Simulation summary

HfRh3 in Pm-3m, #221 by PBE → electronic density of states near the Fermi level (within about 0.4 eV) 0.919 states/eV per atom
ThPd4Al8 in I4/mmm, #139, Zn replacing Pd (Zn_Pd), dopant: Zn, 6.25% by PBEsol → electronic density of states near the Fermi level (within about 0.4 eV) 0.338 states/eV per atom
Ti2CuAl in Cmmm, #65, neutral Cu vacancy (V_Cu), 32-atom supercell by vdW-DF2 → electronic density of states near the Fermi level (within about 0.4 eV) 1.037 states/eV per atom
NbMo3S8 in Pmm2 by LDA (remark: doubtful) → electronic density of states near the Fermi level (within about 0.4 eV) 0.239 states/eV per atom
TaWS2Se2 in P-6m2, #187 by PBE+D3(BJ) (remark: doubtful: the average over energy may be far from the value at the Fermi level itself, and can even change the other way) → electronic density of states near the Fermi level (within about 0.4 eV) 0.359 states/eV per atom
SiC in Pm, #6 by r²SCAN → electronic density of states near the Fermi level (within about 0.4 eV) 0.093 states/eV per atom
Si4Ge3C in P-43m, #215, B replacing Ge (B_Ge), on 1 of 12 sublattice sites by PBE (remark: doubtful) → electronic density of states near the Fermi level (within about 0.4 eV) 0.159 states/eV per atom
HfTiGeSi3 in C2, #5 by PBEsol → electronic density of states near the Fermi level (within about 0.4 eV) 0.337 states/eV per atom
TaNbCN in P3m1, #156, neutral C on the N site (C_N), 36-atom supercell by PBE → electronic density of states near the Fermi level (within about 0.4 eV) 0.543 states/eV per atom
Ti3CN2 in P2_1/m, #11 by LDA → electronic density of states near the Fermi level (within about 0.4 eV) 0.347 states/eV per atom
Pd2Pt4Ge3 in Amm2, #38 by PBE → electronic density of states near the Fermi level (within about 0.4 eV) 0.225 states/eV per atom
NbMoS4 in Cm, #8 by PBE → electronic density of states near the Fermi level (within about 0.4 eV) 0.359 states/eV per atom
Fe3CoPtNi in P3m1, #156, neutral Ni vacancy (V_Ni), 36-atom supercell by r2SCAN+rVV10 → electronic density of states near the Fermi level (within about 0.4 eV) 0.669 states/eV per atom, spin polarization P close to the Fermi level -59.97 %, M_tot per cell 66.97 μ_B, maximum site-projected spin moment 3.042 μ_B
Co3NiSi8 in Pm-3m, #221 by PBE → electronic density of states near the Fermi level (within about 0.4 eV) 0.249 states/eV per atom
ordered Sn0.5Ge0.2Si0.3 in R3m, #160, Tl replacing Sn (Tl_Sn) (site 2 of 5), dopant: Tl, 20% by r2SCAN+SOC → electronic density of states near the Fermi level (within about 0.4 eV) 0.341 states/eV per atom
Mg2Cd2ZnCuO6 in Cm, #8 by PBEsol → electronic density of states near the Fermi level (within about 0.4 eV) 0.191 states/eV per atom, spin polarization P close to the Fermi level -60.75 %, maximum site-projected spin moment 0.573 μ_B, excess enthalpy over a mechanical mixture of P1 MgCdZnO3 and P1 MgCdCuO3 8.020 meV/atom
Sr2Ag5Zn5 in P6mm, #183, Pd replacing Ag (Pd_Ag) (6-fold site), dopant: Pd, 6.67% by PBE (remark: doubtful) → electronic density of states near the Fermi level (within about 0.4 eV) 0.423 states/eV per atom
LiCa2Tl in Fm-3m by r²SCAN → electronic density of states near the Fermi level (within about 0.4 eV) 0.446 states/eV per atom
Cd3SSe2 in P-3m1, #164 by MS2 (remark: doubtful: the average over energy may be far from the value at the Fermi level itself, and can even change the other way) → electronic density of states near the Fermi level (within about 0.4 eV) 0.213 states/eV per atom
Ti2SiGe in Pmmm, under -1.2% of biaxial strain in the (100) plane (on the ordered crystal's own axes) by r2SCAN+D3(BJ) → electronic density of states near the Fermi level (within about 0.4 eV) 0.555 states/eV per atom
HfTaAlC in P-3m1, neutral Hf vacancy, 32-atom cell by PBE → electronic density of states near the Fermi level (within about 0.4 eV) 0.457 states/eV per atom
V2ON in P4/mmm, #123 by r²SCAN → electronic density of states near the Fermi level (within about 0.4 eV) 0.963 states/eV per atom, excess enthalpy over a mechanical mixture of Fm-3m VO and Fm-3m VN -15.33 meV/atom
BaSrSbVO6 in F-43m by PBE+U (remark: doubtful) → electronic density of states near the Fermi level (within about 0.4 eV) 0.322 states/eV per atom, spin polarization P close to the Fermi level 100 %
HfTi2N3 in P-3m1, O substituting for N (site 1 of 4), 16.7% O by MS2 → electronic density of states near the Fermi level (within about 0.4 eV) 0.398 states/eV per atom
Ta5NbCN2 in P1, #1 by PBE → electronic density of states near the Fermi level (within about 0.4 eV) 0.325 states/eV per atom, excess enthalpy over a mechanical mixture of Cm Ta5NbN3 and Cm Ta5NbC3 -24.71 meV/atom
NbS2, two-dimensional crystal by optB88-vdW → electronic density of states near the Fermi level (within about 0.4 eV) 0.702 states/eV per atom
VBC in P-6m2, #187, neutral B self-interstitial (B_i), 36-atom supercell by LDA → electronic density of states near the Fermi level (within about 0.4 eV) 0.547 states/eV per atom
ZrPtSi2 in Pmn2_1, #31 by PBE → electronic density of states near the Fermi level (within about 0.4 eV) 0.340 states/eV per atom
ZnAgZr4 in Cmmm, #65 by PBE → electronic density of states near the Fermi level (within about 0.4 eV) 0.919 states/eV per atom, excess enthalpy over a mechanical mixture of I4/mmm ZnZr2 and I4/mmm AgZr2 15.40 meV/atom
RuO2 in P42/mnm, neutral H interstitial, 24-atom cell by PBEsol → electronic density of states near the Fermi level (within about 0.4 eV) 0.599 states/eV per atom
FeI2 in P-3m1, #164, neutral I vacancy (V_I), 24-atom supercell by rev-vdW-DF2 → electronic density of states near the Fermi level (within about 0.4 eV) 0.821 states/eV per atom, spin polarization P close to the Fermi level -26.04 %, M_tot per cell 0.749 μ_B, maximum site-projected spin moment 3.343 μ_B
TaNbSe2Te2 in P-6m2, Al substituting for Nb, 1 in 4 by PBE+D3(BJ) → electronic density of states near the Fermi level (within about 0.4 eV) 0.707 states/eV per atom